α-Al2O3 in R-3c, Ge on Al's site next to Si on Al's site, in its lowest form at each charge | HSE06 (remark: the pair may not be bound; its two charges lie on unlike sites or axes; not checked against measurements) | thermodynamic transition level ε(+2/0) relative to the valence band maximum at a hydrostatic volumetric strain of -1.5%: 5.258 eV | thermodynamic transition level ε(+2/0) relative to the valence band maximum at a hydrostatic volumetric strain of +1.5%: 5.053 eV | defect level E(+2/0) − E$_v$, (001) biaxial strain of -2%: 5.355 eV | defect level E(+2/0) − E$_v$, (001) biaxial strain of +2%: 4.725 eV | ε(+2/0) − E$_{VBM}$ for the lowest-energy orientation under [100] uniaxial stress at -1% strain: 5.190 eV | ε(+2/0) − E$_{VBM}$ for the lowest-energy orientation under [100] uniaxial stress at +1% strain: 5.077 eV
cubic Y$_2$O$_3$ in Ia-3, No. 206, Bi substituting for Y ($\mathrm{Bi_{Y}}$), most stable geometry for each charge state | HSE06 (remark: not checked against measurements) | thermodynamic transition level ε(+2/0) relative to the valence band maximum at a hydrostatic volumetric strain of -1.5%: 1.874 eV | thermodynamic transition level ε(+2/0) relative to the valence band maximum at a hydrostatic volumetric strain of +1.5%: 1.769 eV | ε(+2/0) − E$_{VBM}$ at -2% (001) biaxial strain, lowest-energy orientation: 1.859 eV | ε(+2/0) − E$_{VBM}$ at +2% (001) biaxial strain, lowest-energy orientation: 1.694 eV | ε(+2/0) − E$_{VBM}$ for the lowest-energy orientation under [110] uniaxial stress at -1% strain: 1.832 eV | ε(+2/0) − E$_{VBM}$ for the lowest-energy orientation under [110] uniaxial stress at +1% strain: 1.801 eV
wurtzite BeO in P6$_3$mc, No. 186, F-vacancy pair ($\mathrm{F_{O}}$–$\mathrm{V_{Be}}$), most stable geometry for each charge state | HSE06 (remark: not checked against measurements) | thermodynamic transition level ε(0/-1) relative to the valence band maximum at a hydrostatic volumetric strain of -1.5%: 1.822 eV | thermodynamic transition level ε(0/-1) relative to the valence band maximum at a hydrostatic volumetric strain of +1.5%: 1.791 eV | defect level E(0/-1) − E$_v$, (001) biaxial strain of -2%: 1.868 eV | defect level E(0/-1) − E$_v$, (001) biaxial strain of +2%: 1.652 eV | ε(0/-1) − E$_{VBM}$ for the lowest-energy orientation under [100] uniaxial stress at -1% strain: 1.838 eV | ε(0/-1) − E$_{VBM}$ for the lowest-energy orientation under [100] uniaxial stress at +1% strain: 1.785 eV
monoclinic ZrO$_2$ in P2$_1$/c, No. 14, Mg-Y pair ($\mathrm{Mg_{Zr}}$–$\mathrm{Y_{Zr}}$), most stable geometry for each charge state | HSE06 (remark: the supercell may bias an open shell's anisotropy; its two charges lie on unlike sites or axes; not checked against measurements) | thermodynamic transition level ε(0/-1) relative to the valence band maximum at a hydrostatic volumetric strain of -1.5%: 1.120 eV | thermodynamic transition level ε(0/-1) relative to the valence band maximum at a hydrostatic volumetric strain of +1.5%: 1.147 eV | defect level E(0/-1) − E$_v$, (001) biaxial strain of -2%: 1.282 eV | defect level E(0/-1) − E$_v$, (001) biaxial strain of +2%: 1.031 eV | thermodynamic transition level ε(0/-1) relative to the valence band maximum, uniaxial stress along [100] giving -1% strain: 1.178 eV | thermodynamic transition level ε(0/-1) relative to the valence band maximum, uniaxial stress along [100] giving +1% strain: 1.067 eV
Si2N2O in Cmc21, F on O's site next to F on O's site, in its lowest form at each charge | HSE06 (remark: the pair may not be bound; its two charges lie on unlike sites or axes; not checked against measurements) | thermodynamic transition level ε(+2/0) relative to the valence band maximum at a hydrostatic volumetric strain of -1.5%: 3.276 eV | thermodynamic transition level ε(+2/0) relative to the valence band maximum at a hydrostatic volumetric strain of +1.5%: 3.324 eV | defect level E(+2/0) − E$_v$, (001) biaxial strain of -2%: 3.249 eV | defect level E(+2/0) − E$_v$, (001) biaxial strain of +2%: 3.430 eV | thermodynamic transition level ε(+2/0) relative to the valence band maximum, uniaxial stress along [100] giving -1% strain: 3.272 eV | thermodynamic transition level ε(+2/0) relative to the valence band maximum, uniaxial stress along [100] giving +1% strain: 3.311 eV
diamond cubic Si in Fd-3m, Ga on Si's site next to Sn on Si's site, in its lowest form at each charge | HSE06 (remark: the pair may not be bound) | thermodynamic transition level ε(0/-1) relative to the valence band maximum at a hydrostatic volumetric strain of -1.5%: 0.219 eV | thermodynamic transition level ε(0/-1) relative to the valence band maximum at a hydrostatic volumetric strain of +1.5%: 0.226 eV | ε(0/-1) − E$_{VBM}$ at -2% (001) biaxial strain, lowest-energy orientation: 0.169 eV | ε(0/-1) − E$_{VBM}$ at +2% (001) biaxial strain, lowest-energy orientation: 0.096 eV | ε(0/-1) − E$_{VBM}$ for the lowest-energy orientation under [110] uniaxial stress at -1% strain: 0.184 eV | ε(0/-1) − E$_{VBM}$ for the lowest-energy orientation under [110] uniaxial stress at +1% strain: 0.209 eV
rhombohedral perovskite LaAlO$_3$, Ca-Hf pair ($\mathrm{Ca_{La}}$–$\mathrm{Hf_{Al}}$), most stable geometry for each charge state | HSE06 (remark: rough, as the host's stress is far from linear; the supercell may bias an open shell's anisotropy; depends on the cell's size; not checked against measurements) | thermodynamic transition level ε(+1/0) relative to the valence band maximum at a hydrostatic volumetric strain of -1.5%: 0.192 eV | thermodynamic transition level ε(+1/0) relative to the valence band maximum at a hydrostatic volumetric strain of +1.5%: 0.231 eV | ε(+1/0) − E$_{VBM}$ for the lowest-energy orientation under [100] uniaxial stress at -1% strain: 0.087 eV
4H-SiC, P substituting for C neighboring vanadium substituting for Si, most stable geometry for each charge state | HSE06 (remark: not checked against measurements) | thermodynamic transition level ε(+2/+1) relative to the valence band maximum at a hydrostatic volumetric strain of -1.5%: 0.721 eV | thermodynamic transition level ε(+2/+1) relative to the valence band maximum at a hydrostatic volumetric strain of +1.5%: 0.644 eV | defect level E(+2/+1) − E$_v$, (001) biaxial strain of -2%: 0.661 eV | defect level E(+2/+1) − E$_v$, (001) biaxial strain of +2%: 0.526 eV | ε(+2/+1) − E$_{VBM}$ for the lowest-energy orientation under [100] uniaxial stress at -1% strain: 0.625 eV | ε(+2/+1) − E$_{VBM}$ for the lowest-energy orientation under [100] uniaxial stress at +1% strain: 0.633 eV
MgO in Fm-3m, Li on Mg's site next to Ti on Mg's site, in its lowest form at each charge | HSE06 (remark: the supercell may bias an open shell's anisotropy; not checked against measurements) | thermodynamic transition level ε(+1/0) relative to the valence band maximum at a hydrostatic volumetric strain of -1.5%: 3.541 eV | thermodynamic transition level ε(+1/0) relative to the valence band maximum at a hydrostatic volumetric strain of +1.5%: 3.517 eV | ε(+1/0) − E$_{VBM}$ at -2% (001) biaxial strain, lowest-energy orientation: 3.508 eV | ε(+1/0) − E$_{VBM}$ at +2% (001) biaxial strain, lowest-energy orientation: 3.458 eV | ε(+1/0) − E$_{VBM}$ for the lowest-energy orientation under [110] uniaxial stress at -1% strain: 3.503 eV | ε(+1/0) − E$_{VBM}$ for the lowest-energy orientation under [110] uniaxial stress at +1% strain: 3.470 eV
wurtzite AlN in P63mc, C on N's site next to Mg on Al's site, in its lowest form at each charge | HSE06 (remark: the pair may not be bound; not checked against measurements) | thermodynamic transition level ε(-1/-2) relative to the valence band maximum at a hydrostatic volumetric strain of -1.5%: 3.074 eV | thermodynamic transition level ε(-1/-2) relative to the valence band maximum at a hydrostatic volumetric strain of +1.5%: 3.039 eV | defect level E(-1/-2) − E$_v$, (001) biaxial strain of -2%: 3.246 eV | defect level E(-1/-2) − E$_v$, (001) biaxial strain of +2%: 2.804 eV | ε(-1/-2) − E$_{VBM}$ for the lowest-energy orientation under [100] uniaxial stress at -1% strain: 3.099 eV | ε(-1/-2) − E$_{VBM}$ for the lowest-energy orientation under [100] uniaxial stress at +1% strain: 3.013 eV
zinc-blende GaP in F-43m, No. 216, Rh substituting for Ga ($\mathrm{Rh_{Ga}}$), most stable geometry for each charge state | HSE06 (remark: the spin is unsure; not checked against measurements) | thermodynamic transition level ε(0/-1) relative to the valence band maximum at a hydrostatic volumetric strain of -1.5%: 0.952 eV | thermodynamic transition level ε(0/-1) relative to the valence band maximum at a hydrostatic volumetric strain of +1.5%: 0.888 eV | ε(0/-1) − E$_{VBM}$ at -2% (001) biaxial strain, lowest-energy orientation: 1.042 eV | ε(0/-1) − E$_{VBM}$ at +2% (001) biaxial strain, lowest-energy orientation: 0.890 eV | ε(0/-1) − E$_{VBM}$ for the lowest-energy orientation under [110] uniaxial stress at -1% strain: 0.906 eV | ε(0/-1) − E$_{VBM}$ for the lowest-energy orientation under [110] uniaxial stress at +1% strain: 0.985 eV
cubic Sc$_2$O$_3$, N-vacancy pair ($\mathrm{N_{O}}$–$\mathrm{V_{O}}$), most stable geometry for each charge state | HSE06 (remark: the supercell may bias an open shell's anisotropy; its two charges lie on unlike sites or axes; not checked against measurements) | thermodynamic transition level ε(+1/0) relative to the valence band maximum at a hydrostatic volumetric strain of -1.5%: 3.852 eV | thermodynamic transition level ε(+1/0) relative to the valence band maximum at a hydrostatic volumetric strain of +1.5%: 3.887 eV | ε(+1/0) − E$_{VBM}$ at -2% (001) biaxial strain, lowest-energy orientation: 3.851 eV | ε(+1/0) − E$_{VBM}$ at +2% (001) biaxial strain, lowest-energy orientation: 3.832 eV | ε(+1/0) − E$_{VBM}$ for the lowest-energy orientation under [110] uniaxial stress at -1% strain: 3.889 eV | ε(+1/0) − E$_{VBM}$ for the lowest-energy orientation under [110] uniaxial stress at +1% strain: 3.866 eV